r²SCAN+U run on H2 Na1 Np1 O4 (P212121) finished: calculated band gap = 2.60 eV
HSE06 hybrid DFT run on Ce1 O1 S2 Sb1 (P21/m) finished: calculated band gap = 0.00 eV
HSE06 hybrid DFT run on As1 P1 Sn1 Zn1 (Cc) finished: calculated band gap = 1.14 eV
r²SCAN+rVV10 run on Bi4 Ca1 In1 (Cmcm) finished: calculated band gap = 0.00 eV
r²SCAN+rVV10 run on C16H8F6O2 (P21/c) finished: calculated band gap = 2.44 eV
HSE06 hybrid DFT run on Rb3AuGe4 (Pmmn) finished: calculated band gap = 1.31 eV
r²SCAN+rVV10 run on Br6 Ca1 Pb1 Tl2 (P21/c) finished: calculated band gap = 3.74 eV
HSE06 hybrid DFT run on C15H10F3NO2 (P21) finished: calculated band gap = 3.66 eV
HSE06 hybrid DFT run on Al2S3 (R-3c) finished: calculated band gap = 3.37 eV; vs experiment: Al2S3 (P61): band gap = 4.1 eV
GW (G0W0@r²SCAN) run on ordered ZnSe0.2S0.8 (I-4m2) finished: calculated band gap = 3.36 eV
HSE06 hybrid DFT run on Cs1 O11 U1 V3 (P21/c) finished: calculated band gap = 3.38 eV
HSE06 hybrid DFT run on Cr1 Mg14 Ni1 O16 (Pmmm) finished: calculated band gap = 2.50 eV